{"formula": "Sr5Ni2Bi", "sg": "I4/mcm", "xc": "r2SCAN", "electric field gradient V_zz at Ni [×10²¹ V/m²]": 1.95, "nickel electric field gradient (EFG) asymmetry parameter": 0.62, "magnitude of the Ni quadrupole coupling constant [MHz]": 7.62, "maximum nickel nuclear quadrupole resonance (NQR) frequency [MHz]": 4.05, "electric field gradient V_zz at Bi [×10²¹ V/m²]": 9.30, "bismuth electric field gradient (EFG) asymmetry parameter": 0.00}
{"formula": "Sc2GaBi", "sg": "Cmcm", "xc": "r2SCAN", "average interband dielectric loss factor ε″ over the 800–2500 nm band": 21}
{"formula": "Hf3Fe2Ir", "sg": "P4/mmm", "xc": "r2SCAN", "lightness in the CIE L*a*b* color space": 75, "a* value": -1, "color parameter b*": 2, "chroma C*": 2}
{"formula": "Hf5FeSb2", "sg": "I4/mcm", "xc": "r2SCAN", "DOS at the Fermi level [per eV per atom]": 0.74}
{"formula": "TlAg2MoCl6", "sg": "R-3", "xc": "r2SCAN+U+rVV10", "Mo 4d-band center vs. VBM (occupied states) [eV]": -2.99, "electron occupation of the 3p subshell per chlorine atom": 5.5, "Cl 3p-band center vs. VBM (occupied states) [eV]": -2.84}
{"formula": "AgAuV2S4", "sg": "P-3m1", "xc": "r2SCAN", "minimum Au–S interatomic distance [Å]": 2.33, "minimum V–S interatomic distance [Å]": 2.36, "minimum Ag–S interatomic distance [Å]": 2.40}
{"formula": "CaCr4O8", "sg": "R-3m", "xc": "r2SCAN+U", "mean atoms-in-molecules (AIM) basin volume for Ca [Å^3]": 13.1, "mean atoms-in-molecules (AIM) basin volume for Cr [Å^3]": 7.2, "mean atoms-in-molecules (AIM) basin volume for O [Å^3]": 14.5}
{"formula": "Y2NiIn2Sn4", "sg": "Cmmm", "xc": "r2SCAN", "D(E_F) with spin-orbit interaction [per eV per atom]": 0.43}
{"formula": "Mg2Zn7", "sg": "R-3m", "xc": "r2SCAN", "lightness in the CIE L*a*b* color space": 89, "a* value": 0.00, "color parameter b*": -3, "chroma C*": 3}
{"formula": "CaYAgAu", "sg": "F-43m", "xc": "r2SCAN", "cell volume per atom [Å³ per atom]": 23.4}
{"formula": "Sr3In2O6", "sg": "I4/mmm", "xc": "GW (G0W0@r2SCAN)", "computed min. direct gap [eV]": 3.58, "quasiparticle renormalization factor Z at the VBM": 0.77, "Z factor at the conduction band edge": 0.83, "bandgap calculated with spin–orbit coupling (SOC) [eV]": 2.82, "computed minimum direct band gap with spin-orbit coupling [eV]": 3.58}
{"formula": "Y2MnRh3Ge4", "sg": "P-4m2", "xc": "r2SCAN", "elastic stiffness C11 [GPa]": 172, "elastic stiffness C12 [GPa]": 96.6, "elastic stiffness C13 [GPa]": 116, "elastic stiffness C33 [GPa]": 192, "elastic stiffness C44 [GPa]": 50.7, "elastic stiffness C66 [GPa]": 32.4}
{"formula": "Zr5Au3B", "sg": "P63/mcm", "xc": "r2SCAN", "lightness in the CIE L*a*b* color space": 80, "a* value": 4, "color parameter b*": 8, "chroma C*": 9}
{"formula": "V3WIr6", "sg": "P21/m", "case": "193Ir nuclear gamma resonance (NGR) spectrum", "xc": "r2SCAN", "mean IS (vs. metallic Ir) [mm/s]": 0.95}
{"formula": "Cs3La2DyS6", "sg": "C2/m", "xc": "r2SCAN+rVV10", "electron effective mass along b [m₀]": 0.53, "effective mass of electrons at an angle of 8° to the normal of the (100) plane [m₀]": 0.54, "electron effective mass in a direction tilted 8 degrees from the c axis [m₀]": 0.60}
{"formula": "La2HfO5", "sg": "Pnma", "xc": "r2SCAN", "mean atoms-in-molecules (AIM) basin volume for La [Å^3]": 18.9, "mean atoms-in-molecules (AIM) basin volume for Hf [Å^3]": 11.8, "mean atoms-in-molecules (AIM) basin volume for O [Å^3]": 16.3}